First-principles data

Sn7Ru2La3 [#65] | r²SCAN | interband ε2 (3 eV): 14 | interband ε2 (5 eV): 9.4
Nb2TaB4 [#71] | r²SCAN | resistivity times mean free path along worst axis: 12.7 ×10⁻¹⁶ Ω m²
GaAgSrGe2 [#119] | r²SCAN | mean Bader basin volume (Sr): 19.4 Å³ | mean Bader basin volume (Ag): 21.9 Å³ | mean Bader basin volume (Ga): 19.6 Å³ | mean Bader basin volume (Ge): 23.6 Å³
SrAl3(BO3)4 [R32] | HSE06 | calculated least direct gap: 0.31 eV
Cs2SbBr6Cl [#225] | r²SCAN+rVV10 | electrons per atom (filled shells, Cs 5p): 6.0 | band centre from the valence band top (filled shells, Cs 5p): -7.67 eV | electrons per atom (filled shells, Sb 5s): 1.5 | band centre from the valence band top (filled shells, Sb 5s): -9.88 eV | electrons per atom (filled shells, Sb 5p): 2.4 | electrons per atom (filled shells, Br 4p): 5.4
RbGeON [#29] | r²SCAN | electrons per atom (filled shells, O 2p): 5.2 | band centre from the valence band top (filled shells, O 2p): -1.51 eV | electrons per atom (filled shells, N 2p): 4.4 | band centre from the valence band top (filled shells, N 2p): -2.87 eV
Ba2PuO2(AsO4)2 [C2/m] | r²SCAN | electron density of states mass: 11 m_e | effective density of conduction states at 300 K: 9.1e+20 per cm³ | distance to the next conduction band of its spin: 0.03 eV | distance to the conduction bottom of the other spin: 0.31 eV | hole mass: 7.0 m_e | hole density of states mass: 5.5 m_e
Ga6Zn2Ba [#123] | r²SCAN | permittivity at 633 nm (ε1): -9.4 | permittivity at 633 nm (ε2): 29